DFT results

LaIr2BeB (Fdd2) by DFT (PBE) → net magnetization 0.00 μB/atom
SrAg2(CN)4 (I4/mmm) by r2SCAN meta-GGA → net magnetization 0.00 μB/atom
Cu2MoS4 (I-42m) by DFT (PBE) → net magnetization 0.00 μB/atom
paolovite (Pd2Sn) by DFT (PBE) → net magnetization 0.00 μB/atom
B20 PtAl (P213) by r2SCAN meta-GGA → net magnetization 0.00 μB/atom
LiY5Sn3 (P63/mcm) by DFT (PBE) → net magnetization 0.00 μB/atom
La2O3 (R-3c) by r2SCAN meta-GGA → net magnetization 0.00 μB/atom
LaCr2Si2C (P4/mmm) by r2SCAN meta-GGA → net magnetization 0.00 μB/atom
CaIr2B (P6222) by DFT (PBE) → net magnetization 0.00 μB/atom
ThSe2 (Pnma) by rev-vdW-DF2 → net magnetization 0.00 μB/atom
Fe5CoP3 (Amm2) by r2SCAN meta-GGA → net magnetization 0.93 μB/atom
LiCoAsO4 (Pc) by DFT (PBE) → net magnetization 0.43 μB/atom
Mn2O3 (C2/m) by r2SCAN+rVV10 → net magnetization 0.00 μB/atom
LaGdRu6C2 (Fm-3m) by r2SCAN meta-GGA → net magnetization 0.69 μB/atom
C15 YFe2 (Fd-3m) by DFT (PBE) → net magnetization 1.05 μB/atom [lab value: saturation moment per atom 0.97 μB]
Zr4Ru (I4/m) by r2SCAN meta-GGA → net magnetization 0.00 μB/atom
Cs2AgYCl6 (Fm-3m) by r2SCAN meta-GGA → net magnetization 0.00 μB/atom
Chevrel-phase SrMo6S8 by DFT (PBE) → net magnetization 0.00 μB/atom
melilite-type Ba2CuGe2O7 by r2SCAN meta-GGA (remark: the magnetic order is undecided) → net magnetization 0.00 μB/atom
SrCdSiS4 (I-4) by r2SCAN+rVV10 → net magnetization 0.00 μB/atom
cubic K2GeF6 by PBE0 → net magnetization 0.00 μB/atom
Co8O(PO4)4Cl3 (P1) by r2SCAN+U (remark: the magnetic order is undecided) → net magnetization 0.16 μB/atom
TmFeNi3B4 (Pmn21) by DFT (PBE) (remark: 4f moments left out) → net magnetization 0.00 μB/atom
TlScO2 (R-3m) by r2SCAN meta-GGA → net magnetization 0.00 μB/atom